- Pb$_{3}$Ge$_{7}$C$_{2}$ (No. 8): PET-OMAD-S (machine-learned potential) lowest Γ-point phonon frequency excluding acoustic modes (imaginary reported as negative) 11.62 cm^-1
- PbSiGe2 (R3m): SevenNet-0 (machine-learned potential) (remark: doubtful: it relaxed to a cell whose proportions differ from the given one's by over 8%) lowest Γ-point phonon frequency excluding acoustic modes (imaginary reported as negative) 42.21 cm^-1
- potassium tantalum niobium oxide (K$_{2}$TaNbO$_{6}$) (No. 123): SevenNet-0 (machine-learned potential) lowest Γ-point phonon frequency excluding acoustic modes (imaginary reported as negative) -169.2 cm^-1
- NaHgAsS$_{3}$ (No. 9): PET-MAD-S 1.6 (machine-learned potential) lowest Γ-point phonon frequency excluding acoustic modes (imaginary reported as negative) 34.60 cm^-1
- Hf3Nb3C4 (P3m1): MACE-MPA-0 (machine-learned potential) lowest Γ-point phonon frequency excluding acoustic modes (imaginary reported as negative) -63.27 cm^-1
- Se (P3121): optB88-vdW lowest Γ-point phonon frequency excluding acoustic modes (imaginary reported as negative) 115.9 cm^-1
- Ga$_{4}$P$_{3}$As (No. 115), -2.4% biaxial strain in the (001) plane: LDA lowest Γ-point phonon frequency excluding acoustic modes (imaginary reported as negative) 70.80 cm^-1
- zinc-blende copper(I) chloride, +3% uniaxial strain along [110]: PET-OMAD-S+D3(BJ) (machine-learned potential) lowest Γ-point phonon frequency excluding acoustic modes (imaginary reported as negative) 176.6 cm^-1
- scandium indium aluminum nitride (ScIn$_{2}$AlN$_{4}$) (No. 156): r²SCAN lowest Γ-point phonon frequency excluding acoustic modes (imaginary reported as negative) 70.12 cm^-1
- hafnium diboride (No. 191), on the lattice of NbB2: GGA-PBEsol lowest Γ-point phonon frequency excluding acoustic modes (imaginary reported as negative) 506.3 cm^-1
- LiPdAl2 (Fm-3m): GGA-PBE lowest Γ-point phonon frequency excluding acoustic modes (imaginary reported as negative) 188.8 cm^-1
- Cd5S2Se2Te (I-4m2), -4.5% uniaxial strain along [001], other dimensions held: GGA-PBEsol lowest Γ-point phonon frequency excluding acoustic modes (imaginary reported as negative) 23.28 cm^-1